{"compound": "AlN(0001), with NH2 on three in four of the top Al atoms and NH3 on the rest, then modified (NH2 replaced by F: 1.0 per nm²)", "system": "recoil ejection of F from the surface, F atom 0.80 Å below the topmost atom, with 1 F-Al bond to the surface, recoil along the outward surface normal, 1.00 nm² cell, 0 K", "method": "r²SCAN molecular dynamics", "remark": "not checked against measurements; it probably comes clear as an ion, and the cost of making it neutral is counted", "residual outward Ek of escaped F (est., E_recoil = 9.106 eV) [eV]": 0.46}
{"compound": "a bilayer of PtSSe (Se-Pt-S from the bottom) on SnS2 in AbC CaB stacking", "system": "sites lettered from the bottom, anions in capitals, strained to a common lattice", "method": "r²SCAN+rVV10", "remark": "not checked against measurements", "relative energy with respect to AbC AbC stacking [meV per unit cell]": 73.59, "van der Waals gap (distance between facing atomic planes) [Å]": 3.813, "potential step ΔV (upper minus lower vacuum) [mV]": -778.9}